First-principles data

TiHfZrNbO8 (Pmmm) was studied in rSCAN (remark: doubtful: it includes the strain energy of another functional's geometry), where its mixing enthalpy with respect to Pmmm TiHf₂NbO₈ and Pmmm TiZr₂NbO₈ equals 1.845 meV/atom.